| compound | method | minimum adsorbate–surface I–Al distance [Å] | minimum adsorbate–surface I–Cu distance [Å] | longest Al–C bond in the adsorbed species [Å] | maximum C-C bond length within the adsorbate [Å] | internal Al-I bond length of the adsorbate [Å] |
|---|---|---|---|---|---|---|
| Al(C2H5)3I on θ-CuAl2(101), Al/Cu termination | rev-vdW-DF2 | 2.70 | 2.91 | 2.01 | 1.54 | 2.97 |